First-principles data

When an O atom (in CHNO; bonded to C; accepting 2 H bonds from O) of reacted HNCO (turned into CH2NO2 (with OH from the slab, on Si)) on (101)-oriented α-cristobalite SiO2 with a single-silanol surface concentration of 4.9 × 10¹⁴ cm⁻² (surface coverage 0.61 nm⁻²) is calculated with PBEsol ΔSCF on r2SCAN+rVV10 geometries (remark: not checked against measurements; other products may be lower), the O 1s core-level shift (CLS) from the line of O bound to C in gas-phase HNCO is -2.45 eV.
We ran HSE06 ΔSCF on r2SCAN+rVV10 geometries on an O atom (bonded to H and C, and to Zr of the surface; donating an H bond to O) of intact adsorbed MeOH on hydroxylated monoclinic ZrO2(-111), with 4.5 bridging OH per nm² (coverage 0.75 per nm²) (remark: not checked against measurements; a bond of the surface opens) and found that its O 1s CLS (ref. O bonded to H and C in MeOH gas) is -1.76 eV.